Calculated properties

formula  system  method  remark  computed gap of the thin slab with its surface states (before the step) [eV]  highest occupied level of the slab (before the step, relative to vacuum) [eV]  lowest unoccupied level of the slab (before the step, relative to vacuum) [eV]  computed gap of the thin slab with its surface states (at the transition state) [eV]  computed gap of the thin slab with its surface states (after the step, with any gaseous product gone) [eV]  highest occupied level of the slab (after the step, with any gaseous product gone, relative to vacuum) [eV]
Si(111) with a monolayer of H (one on each outermost Si atom)  etch step (*Si)SiF3 + HF(g) + H2O(g) → *SiH + H2O(g) + SiF4(g) (HF breaking the last Si-Si back bond, with H2O as the proton's relay), in-plane cell area of 1.15 nm²  HSE06-D3(BJ)//r2SCAN+rVV10  its k-points omit Γ, so the gap may be too wide  1.85  -5.75  -3.90  1.85  1.85  -5.27